First-principles data

SiBr₂N(CH₃)₂/MoSi₂(10-11) (hexagonal phase, Si termination); rev-vdW-DF2; smallest bond length between N of the adsorbate and Si of the surface 2.03 Å; smallest bond length between Si of the adsorbate and Mo of the surface 2.50 Å; shortest bond from adsorbate Si to surface Si 2.75 Å; C–N bond length in the adsorbate 1.49 Å; N–Si bond length in the adsorbate 1.95 Å; longest Si–Br bond in the adsorbed species 2.35 Å
bare copper(111), reaction Ru(tmm)(CO)3 → Ru(tmm)(CO)2* + CO* (Ru(tmm)(CO)3 = tricarbonyl(trimethylenemethane)ruthenium) at a full inhibitor layer of CF3COOH (bound by CF3COOH → C2O2F3* + ½ H2; 6.1 per nm²), less one molecule per cell,, A = 1.48 nm², P = 10 Pa; transition-state theory on rev-vdW-DF2//r2SCAN+rVV10 (remark: not checked against measurements; a surface atom is drawn up, over an unknown barrier; an unconfirmed saddle; the inhibitors move aside, over an unknown barrier; the product can fall back, so it assumes a further step that takes 1 s; with estimated vibrations); log10 of net reaction events per site per second at 150 °C, disregarding competing reactions -24.9; log10 of net reaction events per site per second at 250 °C, disregarding competing reactions -22.6; log10 of net reaction events per site per second at 350 °C, disregarding competing reactions -21.1